DFT results

M-phase (P21/c) HfO₂ (010) film with 6 layers of metal ions and vacuum on both sides, HCl uptake: 2 per 26 Å² per face; r2SCAN+rVV10 (remark: not checked against measurements; sensitive to the arrangement of H); abs. face-to-face vacuum-level offset 0.00 eV; ionisation potential shift relative to the clean slab (measured from the bulk valence band maximum, averaged over the two faces) 0.17 eV
M-phase (P21/c) Hf₀.₅Zr₀.₅O₂ (001) film with 6 layers of metal ions and vacuum on both sides, alternating Hf and Zr planes, 1 HCl adsorbed per 27 Å² cell on each surface; LDA on r2SCAN+rVV10 geometries (remark: not checked against measurements; sensitive to the arrangement of H); abs. face-to-face vacuum-level offset 0.63 eV
a free-standing (011) film of 8 cation layers cut from non-polar orthorhombic (Pbcn) ZrO2, indexed on a 5.0 × 5.6 × 5.2 Å cell, with 2 H2O taken up on each face per 38 Å² cell; r2SCAN+rVV10 (remark: not checked against measurements; the Pbcn crystal isn't quite a minimum; it may have no barrier to the lower form; sensitive to the arrangement of H; only metastable); abs. face-to-face vacuum-level offset 0.00 eV
isolated slab of 6 cation layers cleaved from bulk brookite TiO₂ parallel to (001), Miller indices referred to a 9.2 × 5.4 × 5.1 Å cell, NH substituted for O, 2 per 50 Å² surface cell on each side; r2SCAN on r2SCAN+rVV10 geometries (remark: not checked against measurements; sensitive to the arrangement of H); abs. face-to-face vacuum-level offset 0.01 eV
a free-standing (001) film of 6 cation layers cut from θ (C2/m) Al2O3, indexed on a 11.8 × 2.9 × 5.6 Å cell, 2×1 cell, with 3 H2O taken up on each face per 34 Å² cell; LDA on r2SCAN+rVV10 geometries (remark: not checked against measurements; some molecules are loosely bound and turn easily; sensitive to the arrangement of H); abs. face-to-face vacuum-level offset 0.48 eV
free-standing wz-ZnO(10-10) (bulk space group P6_3mc, thickness of 6 cation layers), 2×1 slab, coverage of 3 HF per 34 Å² on each face; r2SCAN+rVV10 (remark: not checked against measurements; sensitive to the arrangement of H); abs. face-to-face vacuum-level offset 0.02 eV; ionisation potential shift relative to the clean slab (measured from the bulk valence band maximum, averaged over the two faces) 0.15 eV